Crystal  System  Theory  Result
cubic rocksalt (B1) Ga0.75Sc0.25N with 2.08% boron substitution on the cation sublattice  stress-free, one quasi-random Ga35Sc12BN48 cell  r²SCAN+rVV10  mean Ga charge state from Bader partitioning, positive for electron loss 1.71 e; mean Sc charge state from Bader partitioning, positive for electron loss 1.92 e; mean B charge state from Bader partitioning, positive for electron loss 2.23 e; mean N charge state from Bader partitioning, positive for electron loss -1.77 e
wurtzite-structure GaN with 8.33% of its cation sites occupied by B  (0001) film at +1% biaxial strain, one quasi-random Ga44B4N48 cell  r²SCAN+rVV10  mean Ga charge state from Bader partitioning, positive for electron loss 1.66 e; mean B charge state from Bader partitioning, positive for electron loss 2.19 e; mean N charge state from Bader partitioning, positive for electron loss -1.70 e
aluminum-doped Ga0.75Sc0.25N, hexagonal BN-like polymorph with planarity enforced, 25% cation-site doping  stress-free, one quasi-random Ga24Sc12Al12N48 cell  r²SCAN+rVV10  mean Ga charge state from Bader partitioning, positive for electron loss 1.68 e; mean Al charge state from Bader partitioning, positive for electron loss 2.51 e; mean Sc charge state from Bader partitioning, positive for electron loss 1.89 e; mean N charge state from Bader partitioning, positive for electron loss -1.94 e
rocksalt (RS) GaN supercell with 6.25 substitutional Ca atoms per 100 cation sites and 2.08 compensating vacancies per 100 N sites  stress-free, one quasi-random Ga45Ca3N47 cell  r²SCAN+rVV10  mean Ga charge state from Bader partitioning, positive for electron loss 1.70 e; mean Ca charge state from Bader partitioning, positive for electron loss 1.44 e; mean N charge state from Bader partitioning, positive for electron loss -1.72 e
GaN in the NaCl (B1) structure containing 25% zinc and 12.5% niobium on the metal sites  stress-free, one quasi-random Ga30Zn12Nb6N48 cell  r²SCAN+rVV10  mean Ga charge state from Bader partitioning, positive for electron loss 1.73 e; mean Nb charge state from Bader partitioning, positive for electron loss 2.46 e; mean Zn charge state from Bader partitioning, positive for electron loss 1.20 e; mean N charge state from Bader partitioning, positive for electron loss -1.69 e
wurtzite Ga0.75Sc0.25N with compensating vacancies on 4.17% of the cation sites and compensating vacancies on 4.17% of the N sites  stress-free, one quasi-random Ga34Sc12N46 cell  r²SCAN+rVV10  mean Ga charge state from Bader partitioning, positive for electron loss 1.63 e; mean Sc charge state from Bader partitioning, positive for electron loss 1.90 e; mean N charge state from Bader partitioning, positive for electron loss -1.70 e
layered hexagonal (held flat) GaN with Sc on 25% of the cation sites  clamped to the wurtzite phase's (0001) plane at 0% biaxial strain, one quasi-random Ga36Sc12N48 cell  r²SCAN+rVV10  mean Ga charge state from Bader partitioning, positive for electron loss 1.69 e; mean Sc charge state from Bader partitioning, positive for electron loss 1.88 e; mean N charge state from Bader partitioning, positive for electron loss -1.73 e
gallium-doped ZrO2 in the polar Pca2_1 phase, Ga on 6.25% of cation sites with compensating V_O on 1.56% of O sites  (001) film at -2% biaxial strain, one quasi-random Zr30Ga2O63 cell  r²SCAN+rVV10  mean Ga charge state from Bader partitioning, positive for electron loss 2.02 e; mean Zr charge state from Bader partitioning, positive for electron loss 2.68 e; mean O charge state from Bader partitioning, positive for electron loss -1.34 e
cubic zinc-blende GaN with 16.7% of the cations substituted by Y  stress-free, one quasi-random Ga40Y8N48 cell  r²SCAN+rVV10  mean Ga charge state from Bader partitioning, positive for electron loss 1.62 e; mean Y charge state from Bader partitioning, positive for electron loss 1.97 e; mean N charge state from Bader partitioning, positive for electron loss -1.68 e
Li/Zr co-substituted wurtzite GaN with cation-site fractions of 12.5% Li and 25% Zr  stress-free, one quasi-random Ga30Zr12Li6N48 cell  r²SCAN+rVV10  mean Ga charge state from Bader partitioning, positive for electron loss 1.64 e; mean Li charge state from Bader partitioning, positive for electron loss 0.88 e; mean Zr charge state from Bader partitioning, positive for electron loss 2.29 e; mean N charge state from Bader partitioning, positive for electron loss -1.71 e
wurtzite GaN  (0001) film at +1% biaxial strain  r²SCAN+rVV10  mean Ga charge state from Bader partitioning, positive for electron loss 1.66 e; mean N charge state from Bader partitioning, positive for electron loss -1.66 e
layered hexagonal (held flat) GaN with Sc on 41.7% of the cation sites  clamped to the wurtzite phase's (0001) plane at -3% biaxial strain, one quasi-random Ga28Sc20N48 cell  r²SCAN+rVV10  mean Ga charge state from Bader partitioning, positive for electron loss 1.65 e; mean Sc charge state from Bader partitioning, positive for electron loss 1.87 e; mean N charge state from Bader partitioning, positive for electron loss -1.74 e